Simulation summary

Crystal	Space group	Case	Method	Remark	Result
InGaNSb	No. 156	biaxially strained by -1% in the (0001) plane	LAK	doubtful	mean magnitude of the group velocity on the Fermi surface 4.723 10⁵ m/s
CaCuOS	No. 47	pressure: 10 GPa	PBE	-	mean magnitude of the group velocity on the Fermi surface 5.894 10⁵ m/s
TaSiCSn	No. 25	under uniaxial strain of -1% in the [001] direction	PBE	doubtful	mean magnitude of the group velocity on the Fermi surface 2.997 10⁵ m/s
TaGe2	No. 139	pressure: 9 GPa	PBE	doubtful	mean magnitude of the group velocity on the Fermi surface 6.972 10⁵ m/s
rock-salt NbN	-	-	PW91	-	mean magnitude of the group velocity on the Fermi surface 8.522 10⁵ m/s
MnCuCd2	No. 123	keeping the MnCuZn2 lattice	PBE	doubtful	mean magnitude of the group velocity on the Fermi surface 5.751 10⁵ m/s
MnCrGa2	No. 225	shear strain of +2.25% between the [110] and [001] directions	LDA	-	mean magnitude of the group velocity on the Fermi surface 3.206 10⁵ m/s; DOS spin polarization near EF -52.87 %; maximum spin magnetic moment on a single atom 1.997 μB; elastic strain energy 1.800 meV per atom; shear component of the stress tensor 2.088 GPa
hcp Sn	P63/mmc	at 3 GPa	LDA	doubtful	mean magnitude of the group velocity on the Fermi surface 12.68 10⁵ m/s